[r2SCAN] (112̄0) NbCrGaC surface in P6₃mc, no. 186, 7.5 Å thick: net magnetization = 0.54 μB per atom
[r2SCAN+SOC] Nb₂CuCS₂ in P3m1, no. 156, neutral native S interstitial, periodic cell with 24 atoms: electronic density of states near the Fermi level (within about 0.4 eV) = 0.245 states/eV per atom
[r2SCAN+rVV10] LiMgBN₂ in I4̄m2, no. 119, neutral native Mg interstitial, periodic cell with 45 atoms: theoretical widest band gap in the vicinity of the Fermi level = 2.149 eV, theoretical HOMO-LUMO energy gap ΔEHL = 0.699 eV
[r2SCAN] Sr₃Al₁₁ in Immm, no. 71, neutral Al vacancy (6-fold site), periodic cell with 42 atoms: electronic density of states near the Fermi level (within about 0.4 eV) = 0.362 states/eV per atom
[r2SCAN] Y₃Sc₃IrTe₂ in P31m, no. 157, neutral native Ir interstitial, 27-site supercell, all Δμ = 0 relative to the elemental phases: energy of formation = -0.21 eV
[PBEsol] CaMnF6 in Fm-3m, (001) surface, 8.1 Å film: CBM depth below vacuum = 5.94 eV
[rVV10] zinc silicon nitride in R3m, no. 160, neutral native Si interstitial, 28-site supercell, all Δμ = 0 relative to the elemental phases (remark: doubtful: a label or description may not fit the structure that was computed): energy of formation = 2.96 eV
[r2SCAN] TaFeIr₆ in Pmma, no. 51 (remark: not the ground state): theoretical density = 20.00 g/cm³, mean NN distance = 2.699 Å, unit cell dimension a = 5.471 Å, b lattice parameter = 3.866 Å, c = 10.92 Å, mean Ta–neighbor distance (12 nearest neighbors) = 2.745 Å